the aqueous equilibrium [TiF6]²⁻ + F⁻ ⇌ [TiF7]³⁻ was studied in ωB97M-V/SMD//B3LYP-D4 with 12 explicit outer waters (remark: this method missed its lab check; the method's mean absolute error on like measurements is 1.8 log units; a species often fell apart among outer waters), where its log10 of the binding constant at 25 °C equals -13.4 and its standard Gibbs energy of reaction at 25 °C equals 76.7 kJ/mol. Within PBE0-D3(BJ)/SMD//B3LYP-D4 with no outer waters, the aqueous equilibrium [Zn(H2O)6]²⁺ + C2H4NO2⁻ ⇌ [Zn(C2H4NO2)(H2O)4]⁺ + 2 H2O (ligand, in any protonation state: glycinate) (remark: the same calculation in ωB97M-V/SMD missed its lab check; the method's mean absolute error on like measurements is 8.8 log units) is found to have a log10 of the binding constant at 25 °C of 13.3. Within PBE0-D3(BJ)/SMD//B3LYP-D4 with 12 explicit outer waters, the formation of [Ru(CH4N2O)(H2O)5]³⁺ from [Ru(H2O)6]³⁺ and CH4N2O in water with loss of H2O (ligand, in any protonation state: urea) (remark: the same calculation in ωB97M-V/SMD missed its lab check; the method's mean absolute error on like measurements is 2.2 log units) is found to have a log10 of the binding constant at 25 °C of 0.6. the aqueous-phase ligand exchange between [IrCl3(H2O)3] and Cl⁻ yielding [IrCl4(H2O)2]⁻ + H2O was studied in DLPNO-CCSD(T)/CBS//B3LYP-D4 plus ωB97M-V/SMD solvation with no outer waters (remark: the same calculation in ωB97M-V/SMD missed its lab check; the method's mean absolute error on like measurements is 9.5 log units), where its log10 of the binding constant at 25 °C equals 9.6. the displacement of H2O from [ScF4(H2O)2]⁻ by F⁻ to form [ScF5(H2O)]²⁻ in water was studied in DLPNO-CCSD(T)/CBS//B3LYP-D4 plus ωB97M-V/SMD solvation with no outer waters (remark: the same calculation in ωB97M-V/SMD missed its lab check; the method's mean absolute error on like measurements is 9.5 log units), where its log10 of the binding constant at 25 °C equals 11.5. the formation of the neutral complex [Pb(SO4)(H2O)3] from [Pb(H2O)6]²⁺ and SO4²⁻ with release of 3 H2O in aqueous solution (ligand, in any protonation state: sulfate) was studied in LC-ωPBE-D3(BJ)/SMD//B3LYP-D4 with no outer waters (remark: the same calculation in ωB97M-V/SMD missed its lab check; the method's mean absolute error on like measurements is 8.8 log units), where its log10 of the binding constant at 25 °C equals 12.2. Within ωB97M-V/SMD//B3LYP-D4 with 12 explicit outer waters, [Au(H2O)4]³⁺(aq) + C6H4N3⁻(aq) ⇌ [Au(C6H5N3)(OH)(H2O)2]²⁺(aq) + H2O (ligand, in any protonation state: benzotriazole) (remark: this method missed its lab check; the method's mean absolute error on like measurements is 1.8 log units) is found to have a log10 of the binding constant at 25 °C of 19.7 and a standard Gibbs energy of reaction at 25 °C of -112.7 kJ/mol. the formation of [Ni(CH5N)(H2O)5]²⁺ from [Ni(H2O)6]²⁺ and CH5N in aqueous solution with release of H2O (ligand, in any protonation state: methylamine) was studied in LC-ωPBE-D3(BJ)/SMD//B3LYP-D4 with no outer waters (remark: the same calculation in ωB97M-V/SMD missed its lab check; the method's mean absolute error on like measurements is 8.8 log units), where its log10 of the binding constant at 25 °C equals 6.3. Within r2SCAN-D4/SMD//B3LYP-D4 with 12 explicit outer waters, the aqueous-phase ligand substitution [Cd(H2O)7]²⁺ + C3H3N2⁻ → [Cd(C3H3N2)(H2O)5]⁺ + 2 H2O (ligand, in any protonation state: pyrazole) (remark: the same calculation in ωB97M-V/SMD missed its lab check; the method's mean absolute error on like measurements is 1.9 log units) is found to have a log10 of the binding constant at 25 °C of 5.9. the aqueous equilibrium [Pb(H2O)6]²⁺ + H2PO4⁻ ⇌ [Pb(H2PO4)(H2O)4]⁺ + 2 H2O (ligand, in any protonation state: phosphate) was studied in r2SCAN-D4/SMD//B3LYP-D4 with 12 explicit outer waters (remark: the same calculation in ωB97M-V/SMD missed its lab check; the method's mean absolute error on like measurements is 1.9 log units), where its log10 of the binding constant at 25 °C equals 1.7. the formation of [Al(C2H6O2)(H2O)5]³⁺ from [Al(H2O)6]³⁺ and C2H6O2 in water with loss of H2O (ligand, in any protonation state: ethylene glycol) was studied in PBE0-D3(BJ)/SMD//B3LYP-D4 with no outer waters (remark: the same calculation in ωB97M-V/SMD missed its lab check; the method's mean absolute error on like measurements is 8.8 log units), where its log10 of the binding constant at 25 °C equals 1.4. [In(H2O)6]³⁺(aq) + HO2⁻(aq) ⇌ [In(HO2)(H2O)5]²⁺(aq) + H2O (ligand, in any protonation state: peroxide) was studied in PBE0-D3(BJ)/SMD//B3LYP-D4 with 12 explicit outer waters (remark: the same calculation in ωB97M-V/SMD missed its lab check; the method's mean absolute error on like measurements is 2.2 log units), where its log10 of the binding constant at 25 °C equals 7.3. Within r2SCAN-D4/SMD//B3LYP-D4 with no outer waters, the aqueous equilibrium [Zn(H2O)6]²⁺ + C2H4O7P2⁴⁻ ⇌ [Zn(C2H4O7P2)(H2O)3]²⁻ + 3 H2O (ligand, in any protonation state: 1-hydroxyethane-1,1-diphosphonate) (remark: the same calculation in ωB97M-V/SMD missed its lab check; the method's mean absolute error on like measurements is 8.8 log units) is found to have a log10 of the binding constant at 25 °C of 29.1. the solution-phase equilibrium SO3²⁻ + [Co(H2O)6]²⁺ ⇌ [Co(SO3)(H2O)5]⁰ + H2O (solvent: water) (ligand, in any protonation state: sulfite) was studied in r2SCAN-D4/SMD//B3LYP-D4 with no outer waters (remark: the same calculation in ωB97M-V/SMD missed its lab check; the method's mean absolute error on like measurements is 8.8 log units), where its log10 of the binding constant at 25 °C equals 17.2. the aqueous equilibrium [PbCl2(H2O)] + Cl⁻ ⇌ [PbCl3(H2O)]⁻ was studied in ωB97M-V/SMD//B3LYP-D4 with 12 explicit outer waters (remark: this method missed its lab check; the method's mean absolute error on like measurements is 1.8 log units), where its log10 of the binding constant at 25 °C equals -0.6 and its standard Gibbs energy of reaction at 25 °C equals 3.2 kJ/mol. Within r2SCAN-D4/SMD//B3LYP-D4 with no outer waters, the aqueous-phase ligand substitution [Ni(H2O)6]²⁺ + C5H10NO2S⁻ → [Ni(C5H10NO2S)(H2O)3]⁺ + 3 H2O (ligand, in any protonation state: L-methioninate) (remark: the same calculation in ωB97M-V/SMD missed its lab check; the method's mean absolute error on like measurements is 8.8 log units) is found to have a log10 of the binding constant at 25 °C of 19.5. the aqueous equilibrium [Au(H2O)2]⁺ + C2O4²⁻ ⇌ [Au(C2O4)(H2O)]⁻ + H2O (ligand, in any protonation state: oxalate) was studied in ωB97M-V/SMD//B3LYP-D4 with 12 explicit outer waters (remark: this method missed its lab check; the method's mean absolute error on like measurements is 1.8 log units), where its log10 of the binding constant at 25 °C equals 4.0 and its standard Gibbs energy of reaction at 25 °C equals -22.6 kJ/mol. Within DLPNO-CCSD(T)/CBS//B3LYP-D4 plus ωB97M-V/SMD solvation with no outer waters, the formation of [Au(NH3)4]³⁺ from [Au(NH3)3(H2O)]³⁺ and NH3 in water with loss of H2O (remark: the same calculation in ωB97M-V/SMD missed its lab check; the method's mean absolute error on like measurements is 9.5 log units) is found to have a log10 of the binding constant at 25 °C of 17.0. Within LC-ωPBE-D3(BJ)/SMD//B3LYP-D4 with no outer waters, the aqueous-phase ligand exchange between [PbCl2(H2O)] and Cl⁻ yielding [PbCl3]⁻ + H2O (remark: the same calculation in ωB97M-V/SMD missed its lab check; the method's mean absolute error on like measurements is 8.8 log units) is found to have a log10 of the binding constant at 25 °C of 6.9. the aqueous equilibrium [CeF6]²⁻ + F⁻ ⇌ [CeF7]³⁻ was studied in r2SCAN-D4/SMD//B3LYP-D4 with 12 explicit outer waters (remark: the same calculation in ωB97M-V/SMD missed its lab check; the method's mean absolute error on like measurements is 1.9 log units), where its log10 of the binding constant at 25 °C equals 0.6. the complexation equilibrium [Ru(C2H3O2)(H2O)5]²⁺ + C2H3O2⁻ ⇌ [Ru(C2H3O2)2(H2O)4]⁺ + H2O in water (ligand, in any protonation state: acetate) was studied in LC-ωPBE-D3(BJ)/SMD//B3LYP-D4 with no outer waters (remark: the same calculation in ωB97M-V/SMD missed its lab check; the method's mean absolute error on like measurements is 8.8 log units), where its log10 of the binding constant at 25 °C equals 12.2. Within ωB97M-V/SMD//B3LYP-D4 with 12 explicit outer waters, the displacement of 2 H2O from aqueous [Ga(H2O)6]³⁺ by one C6H4O2²⁻ ion to form [Ga(C6H4O2)(H2O)4]⁺ (ligand, in any protonation state: catecholate) (remark: this method missed its lab check; the method's mean absolute error on like measurements is 1.8 log units) is found to have a log10 of the binding constant at 25 °C of 22.2 and a standard Gibbs energy of reaction at 25 °C of -126.6 kJ/mol. Within LC-ωPBE-D3(BJ)/SMD//B3LYP-D4 with no outer waters, the complexation equilibrium [Zn(H2O)6]²⁺ + C2H2N3⁻ ⇌ [Zn(C2H2N3)(H2O)5]⁺ + H2O in water (ligand, in any protonation state: 1,2,3-triazole) (remark: the same calculation in ωB97M-V/SMD missed its lab check; the method's mean absolute error on like measurements is 8.8 log units) is found to have a log10 of the binding constant at 25 °C of 9.9. Within r2SCAN-D4/SMD//B3LYP-D4 with no outer waters, the formation of [Ru(NH3)6]²⁺ from [Ru(NH3)5(H2O)]²⁺ and NH3 in aqueous solution with release of H2O (remark: the same calculation in ωB97M-V/SMD missed its lab check; the method's mean absolute error on like measurements is 8.8 log units) is found to have a log10 of the binding constant at 25 °C of 6.7.